Computed values

| Crystal | Symmetry | Case | Method | Remark | Result |
|---|---|---|---|---|---|
| monoclinic ScPd6Ga2 | C2/m, No. 12 | - | r2SCAN | - | enthalpy of formation -0.68 eV atom⁻¹ |
| grossite (calcium dialuminate) | - | Hf_{Ca}, on 1 of 4 sublattice sites | r2SCAN+SOC | doubtful: the moment doesn't fit the electron count, so bands are partly filled on this k-mesh | calculated largest Eg near the Fermi energy 4.228 eV; calculated E_gap (HOMO-LUMO) 0.000 eV |